{"formula": "Tl3Sr2PaSe6", "sg": "C2/m", "xc": "r2SCAN+rVV10", "formation enthalpy [eV atom⁻¹]": -1.46}